First-principles data

| formula | theory | remark | result |
|---|---|---|---|
| P6/mmm YCu5(10-10) on I4/mmm Sr4P2O(001), fit 4 | r2SCAN+rVV10 | - | shortest interatomic distance across the interface 2.29 Å; potential step due to the interface dipole 2.02 eV |
| Pnma SrSnO3(001) on Pm-3m SrTiO3(110), fit 2 | r2SCAN+rVV10 with HSE06 band edges | - | VBO (SrSnO<sub>3</sub> − SrTiO<sub>3</sub>) -0.334 eV; CBO (SrSnO<sub>3</sub> − SrTiO<sub>3</sub>) -0.0957 eV |
| Pm-3m BaSnO3(100) on Pa-3 RuTe2(100) | r2SCAN+rVV10 with HSE06 band edges | - | VBO (BaSnO<sub>3</sub> − RuTe<sub>2</sub>) -1.17 eV; CBO (BaSnO<sub>3</sub> − RuTe<sub>2</sub>) 0.710 eV |
| P63/mmc AgCoO2(0001) on P312 SrGeTeO6(0001) | r2SCAN+rVV10 | - | work of separation 2.15 J/m2; shortest interatomic distance across the interface 2.08 Å; potential step due to the interface dipole 3.33 eV |
| amorphous Mg2Nb2O7 on GaN | r2SCAN with hybrid band edges | a learned potential made the glass | hole injection barrier 1.49 eV |
| bilayer with GaS on top of Sb<sub>2</sub>Te<sub>3</sub> | r2SCAN+rVV10 | - | E<sub>b</sub> 13.3 meV/Å^2; interlayer distance d 3.61 Å; interface dipole barrier 0.00129 eV |
| amorphous Si<sub>0.9</sub>P<sub>0.1</sub>O<sub>2.05</sub> in contact with GaN | r2SCAN with hybrid band edges | a learned potential made the glass | hole injection barrier 2.55 eV |
| cubic CeO<sub>2</sub>(110) covered by tetragonal AlInP<sub>2</sub>(100) [zincblende (110)] | r2SCAN+rVV10 | - | work of separation 1.93 J/m2; shortest interatomic distance across the interface 1.78 Å; potential step due to the interface dipole 2.29 eV |
| cubic PbS(110) covered by tetragonal AlInAs<sub>2</sub>(100) [zincblende (110)], fit 2 | r2SCAN+rVV10 | - | work of separation 1.23 J/m2; shortest interatomic distance across the interface 2.30 Å; potential step due to the interface dipole 1.06 eV |
| Fdd2 Ba3P4(010) on Pmn21 Cu2ZnSiS4(010) | r2SCAN+rVV10 with HSE06 band edges | - | VBO (Ba<sub>3</sub>P<sub>4</sub> − Cu<sub>2</sub>ZnSiS<sub>4</sub>) 1.40 eV; CBO (Ba<sub>3</sub>P<sub>4</sub> − Cu<sub>2</sub>ZnSiS<sub>4</sub>) -0.231 eV |
| cubic PtP<sub>2</sub>(110) on tetragonal ZnSiAs<sub>2</sub>(110), fit 2 | r2SCAN+rVV10 with HSE06 band edges | - | VBO (PtP<sub>2</sub> − ZnSiAs<sub>2</sub>) -0.224 eV; CBO (PtP<sub>2</sub> − ZnSiAs<sub>2</sub>) -0.160 eV |
| orthorhombic CrSBr(001) on tetragonal La<sub>2</sub>O<sub>2</sub>Te(101) | r2SCAN+rVV10 with HSE06 band edges | - | VBO (CrSBr − La<sub>2</sub>O<sub>2</sub>Te) -1.78 eV; CBO (CrSBr − La<sub>2</sub>O<sub>2</sub>Te) -2.66 eV |
| γ-AgI(110) covered by rhombohedral Bi(01-12), fit 3 | r2SCAN+rVV10 | this method failed a lab check: work of separation | work of separation 0.234 J/m2 |
| bilayer with arsenene on top of HfNI | r2SCAN+rVV10 with HSE06 band edges | - | CBO (arsenene − HfNI) 0.362 eV |
| rhombohedral RbSmO<sub>2</sub>(10-14) on cubic ZnS(110) | r2SCAN+rVV10 with HSE06 band edges | 4f levels left out | VBO (RbSmO<sub>2</sub> − ZnS) -0.554 eV; CBO (RbSmO<sub>2</sub> − ZnS) 0.926 eV |
| P63/mmc Os(0001) on P-4m2 AlInAs2(100) [zincblende (110)], fit 2 | r2SCAN+rVV10 | - | shortest interatomic distance across the interface 2.42 Å; potential step due to the interface dipole 0.538 eV |